DFT results

Crystal & Symmetry & Case & Functional & Remark & Surface energy σ [J m⁻²] \\
\hline
Zr$_{2}$Ti$_{3}$Ni$_{2}$(110) surface & No. 12 & 14.3 Å film & r2SCAN meta-GGA & - & 2.32 \\
BaBi$_{3}$(111) surface & No. 221 & 8.8 Å film & DFT (PBEsol) & - & 0.41 \\
Zn$_{2}$Al$_{7}$(10$\bar{1}$0) surface & No. 162 & 4.2 Å film & r²SCAN+D3(BJ) & - & 1.22 \\
Sc$_{3}$As$_{2}$(010) surface & No. 62 & 7.7 Å film & r²SCAN+D3(BJ) & doubtful: it includes the strain energy of another functional's geometry & 1.75 \\
Ti$_{2}$Cr$_{2}$CN$_{3}$(11$\bar{2}$0) surface & No. 166 & 5.9 Å film & DFT (PBEsol) & doubtful & 2.38 \\
Au$_{3}$AgSn$_{2}$(100) surface & No. 63 & 12.0 Å film & r2SCAN meta-GGA & doubtful: the cells may differ in a second way, such as a distortion that only some of them made, so their differences needn't come from the stated change & 0.58 \\
ordered Ba$_{0.5}$Sr$_{0.5}$CuSi(11$\bar{2}$0) surface & No. 164 & 8.2 Å film & PET-OMAD-S (machine-learned potential) & - & 0.89 \\
ordered Hg$_{0.2}$Zn$_{0.8}$S$_{0.4}$Te$_{0.6}$(010) surface & No. 8 & 6.2 Å film & HSE06 hybrid DFT & - & 0.25 \\
Zn2OS & I-42d & (110) surface, 8.7 Å film & r²SCAN+rVV10 & - & 0.89 \\
IrSnTe4 & C2/m & (010) surface, 8.2 Å film & DFT-LDA & doubtful: it includes the strain energy of another functional's geometry & 0.76 \\
Hf4GeC2Bi & P-6m2 & (11-20) surface, 6.7 Å film & HISS & doubtful: it includes the strain energy of another functional's geometry & 1.94 \\
Ta$_{8}$Ni(110) surface & No. 139 & 20.2 Å film & HSE06 hybrid DFT & doubtful: it includes the strain energy of another functional's geometry & 2.87 \\
TaRh$_{2}$(100) surface & No. 65 & 7.8 Å film & DFT (PBEsol) & - & 3.03 \\
Ca$_{5}$RhPd$_{4}$(110) surface & No. 123 & 9.9 Å film & SevenNet-l3i5 (machine-learned potential) & - & 0.45 \\
Cs$_{2}$GeF$_{2}$Cl$_{4}$(100) surface & No. 139 & 10.5 Å film & r²SCAN+SOC & doubtful: it includes the strain energy of another functional's geometry & 0.12 \\
Hg2Zn3Se5 & Imm2 & (100) surface, 6.2 Å film & r²SCAN+SOC & doubtful: it includes the strain energy of another functional's geometry & 0.34 \\